Calculated properties

Compound, Symmetry, System, Theory, Remark, Midgap formation energy [eV], Defect charge state q (E_F at midgap) [e]
YAG (Y3Al5O12), Ia-3d, "interstitial Cr, with the pure elements as reservoirs", r2SCAN with HSE06 band edges, a lower state may be missing; an unsure finite-size correction; not checked against measurements, 3.09, 3